With PET-OMat-S (machine-learned potential), we obtain for MgScPt (Cmcm) (-3% biaxial strain parallel to (001)) a wavenumber of the lowest-lying optical phonon at the Brillouin zone centre (negative if imaginary) of 65.37 cm⁻¹.

Calculations on B2PAs (P-4m2) (P = 16 GPa) with r²SCAN+D3(BJ)-ATM yield a wavenumber of the lowest-lying optical phonon at the Brillouin zone centre (negative if imaginary) of 258.3 cm⁻¹, a direction-averaged optical dielectric constant of 8.968 and a directionally averaged long-wavelength refractive index of 2.995.

Calculations on Rh2ZnGe (P4/mmm) with AM05 yield a wavenumber of the lowest-lying optical phonon at the Brillouin zone centre (negative if imaginary) of 103.0 cm⁻¹.

With DFT (r2SCAN), we obtain for Cd3TiRh4 (P4/mmm) a wavenumber of the lowest-lying optical phonon at the Brillouin zone centre (negative if imaginary) of 66.56 cm⁻¹.

With DFT (PBEsol), we obtain for CsKSb2SSe3 (P1) (-1.5% biaxial strain parallel to (001)) a wavenumber of the lowest-lying optical phonon at the Brillouin zone centre (negative if imaginary) of 25.02 cm⁻¹, a direction-averaged optical dielectric constant of 6.039 and a directionally averaged long-wavelength refractive index of 2.458.

With PET-OMat-S (machine-learned potential), we obtain for HfTiCu (I4mm) (under uniaxial strain of -3% in the [100] direction) a wavenumber of the lowest-lying optical phonon at the Brillouin zone centre (negative if imaginary) of 133.9 cm⁻¹.

Calculations on Ga2Al2AsBi3 (P3m1) with DFT (r2SCAN) yield a wavenumber of the lowest-lying optical phonon at the Brillouin zone centre (negative if imaginary) of 29.86 cm⁻¹.

With DFT (r2SCAN), we obtain for KGeO6I (P312) (+1.2% uniaxial strain along [1-100]) a wavenumber of the lowest-lying optical phonon at the Brillouin zone centre (negative if imaginary) of 107.2 cm⁻¹, a direction-averaged optical dielectric constant of 2.908 and a directionally averaged long-wavelength refractive index of 1.705.

With DFT (r2SCAN), we obtain for half-Heusler TiIrSb a wavenumber of the lowest-lying optical phonon at the Brillouin zone centre (negative if imaginary) of 192.6 cm⁻¹, a directionally averaged lattice thermal conductivity κ_L at room temperature of 22.13 W/m·K and an isotropic average of the lattice thermal conductivity tensor at room temperature in the absence of isotopic disorder of 22.53 W/m·K.

Calculations on KNbO3 (Amm2) (+0.8% biaxial strain parallel to (010)) with DFT (PBEsol) yield a wavenumber of the lowest-lying optical phonon at the Brillouin zone centre (negative if imaginary) of -130.1 cm⁻¹, a direction-averaged optical dielectric constant of 5.534 and a directionally averaged long-wavelength refractive index of 2.353. In experiments on unstrained KNbO3 (Amm2), the electronic permittivity is 4.69 and the refractive index is 2.2 (single crystal, at 633 nm).

Calculations on Ge3Si11 (R3m) with hybrid DFT (HSE06) yield a wavenumber of the lowest-lying optical phonon at the Brillouin zone centre (negative if imaginary) of 56.16 cm⁻¹.

With GFN1-xTB (tight binding), we obtain for Bi2Se5 (C2/m) a wavenumber of the lowest-lying optical phonon at the Brillouin zone centre (negative if imaginary) of -51.92 cm⁻¹.